Simulation summary

- PtSnO4 [I41md], holes: r2SCAN with spin–orbit coupling (remark: The undoped crystal's own electrons and holes change the coefficient by 10 μV/K or more up to 10¹⁸ per cm³ at 900 K, and the second set's often at heavier doping and lower temperature too. Those values hang on the gap, and on giving electrons and holes the same relaxation time. r2SCAN usually makes a gap too narrow. HSE06 gives these bands a gap of 2.63 eV) thermoelectric power (TEP) at 300 K with doping of 1e+18 per cubic centimetre 734 uV/K, thermoelectric power (TEP) at 300 K with doping of 1e+19 per cubic centimetre 536 uV/K, thermoelectric power (TEP) at 300 K with doping of 1e+20 per cubic centimetre 340 uV/K, thermoelectric power (TEP) at 300 K with doping of 1e+21 per cubic centimetre 153 uV/K
- LaTeF [P6₃/mmc, hexagonal], n-type conduction: HSE06 with spin–orbit coupling thermoelectric power (TEP) at 600 K with doping of 1e+18 per cubic centimetre -426 uV/K, thermoelectric power (TEP) at 600 K with doping of 1e+19 per cubic centimetre -234 uV/K, thermoelectric power (TEP) at 600 K with doping of 1e+20 per cubic centimetre -85 uV/K
- Zn₃Ti₂O₇ [Cmc2₁, orthorhombic]: r2SCAN (remark: without LO-TO splitting) maximum zone-center phonon frequency (no LO-TO splitting) 757 cm^-1
- Cu2In2SeS3 [C2]: r2SCAN with spin–orbit coupling (remark: The undoped crystal's own electrons and holes change the coefficient by 10 μV/K or more up to 10¹⁹ per cm³ at 600 K and up to 10²⁰ at 900 K, and the second set's often at heavier doping and lower temperature too. Those values, of which some even have their sign reversed, hang on the gap, and on giving electrons and holes the same relaxation time. r2SCAN usually makes a gap too narrow. HSE06 gives these bands a gap of 1.09 eV) σ/τ at zero doping and T = 300 K 0.0065 ×10¹⁸ per Ω m s, σ/τ at zero doping and T = 600 K 0.29 ×10¹⁸ per Ω m s, σ/τ at zero doping and T = 900 K 1.2 ×10¹⁸ per Ω m s
- In₃MoO₇ [P2₁, monoclinic]: r2SCAN+U formation energy from the elements -1.88 eV per atom
- Na3Ga(HPO4)(PO4)(OH) [C2/m], electrons: HSE06 with spin–orbit coupling thermoelectric power (TEP) at 600 K with doping of 1e+18 per cubic centimetre -492 uV/K, thermoelectric power (TEP) at 600 K with doping of 1e+19 per cubic centimetre -297 uV/K, thermoelectric power (TEP) at 600 K with doping of 1e+20 per cubic centimetre -123 uV/K
- MnRh2O4 [Fd-3m], at 600 K: r2SCAN+U phonon frequency below which 50% of the heat is carried for a grain size of 100 nm 110 cm^-1, phonon frequency below which 90% of the heat is carried for a grain size of 100 nm 245 cm^-1
- MgRh₆P₄ [P6̄m2, hexagonal]: r2SCAN transition temperature Tc calculated with μ* set to 0.10 2.0 K, transition temperature Tc calculated with μ* set to 0.16 0.60 K